PBEsol gives Te4TiGeO12 (P-1) an energy relative to the composition-weighted average of Te2GeO6 and Te2TiO6 in their P21/c forms of 0.880 meV per atom.